Computed values

TM predicts that a neutral vacant K site (site 1 of 2) in α-K$_2$ZnBr$_4$ (28-atom cell, μ$_i$ = μ$_i$(pure element)) (remark: doubtful: it includes the strain energy of another functional's geometry) has a defect formation enthalpy ΔH$_f$ of 4.80 eV.

AM05 gives a neutral vacant O site (3-fold site) in monoclinic MgC$_2$O$_4$ in P2$_1$/c, no. 14 (28-atom cell, μ$_i$ = μ$_i$(pure element)) (remark: doubtful: it includes the strain energy of another functional's geometry) a defect formation enthalpy ΔH$_f$ of 5.33 eV.

DFT-PBEsol predicts that a neutral vacant Se site (6-fold site) in monoclinic lanthanum selenide La$_2$Se$_3$ in P2$_1$/m, no. 11 (Se-rich limit, 30-atom supercell) (remark: doubtful: a label or description may not fit the structure that was computed) has a defect formation enthalpy ΔH$_f$ of 2.61 eV.

rMS-RPBEl gives neutral Ga on the N site in hexagonal titanium copper gallium nitride Ti$_4$CuGaN$_2$ in P$\bar{6}$m2, no. 187 (32-atom cell, μ$_i$ = μ$_i$(pure element)) (remark: doubtful: it includes the strain energy of another functional's geometry) a defect formation enthalpy ΔH$_f$ of 7.29 eV.

r2SCAN+SOC predicts that neutral Sc on the Hf site (site 2 of 3) in monoclinic scandium hafnium nitride ScHf$_5$N$_6$ in C2/m, no. 12 (36-atom cell, μ$_i$ = μ$_i$(pure element)) (remark: doubtful: it includes the strain energy of another functional's geometry) has a defect formation enthalpy ΔH$_f$ of -1.04 eV.

DFT-PBEsol gives a neutral vacant Ga site in monoclinic intermetallic Rh$_6$PtGa in C2/m, no. 12 (32-atom cell, μ$_i$ = μ$_i$(pure element)) a defect formation enthalpy ΔH$_f$ of 3.12 eV.

DFT (r2SCAN) gives a neutral vacant Al site in cubic intermetallic V$_6$AlSn in Pm$\bar{3}$, no. 200 (32-atom cell, μ$_i$ = μ$_i$(pure element)) a defect formation enthalpy ΔH$_f$ of 4.27 eV.

r2SCAN+D3(BJ)-ATM gives a neutral As vacancy (site 1 of 4) in Al3As2Sb in Pm (48-atom cell, from the pure elements) (remark: doubtful: it includes the strain energy of another functional's geometry) a defect formation enthalpy ΔH$_f$ of 4.29 eV.